First-principles data

Within PBE, Zn substituting for Sc (site 5 of 5) in InSc5N5Sb in P3m1 (1 in 15) is found to have an electronic density of states near the Fermi level (within about 0.4 eV) of 0.165 states/eV per atom.